Simulation summary

BLYP run on TiCrC (R3m, no. 160), Crᵢ⁰, 36-atom supercell, referenced to the pure elements (remark: doubtful: it includes the strain energy of another functional's geometry) finished: energy of formation = 3.53 eV
r²SCAN+SOC run on LaAg₃Zn₂ (P6/mmm, no. 191), Laᵢ⁰, 36-atom supercell, referenced to the pure elements (remark: doubtful: it includes the strain energy of another functional's geometry) finished: energy of formation = 1.77 eV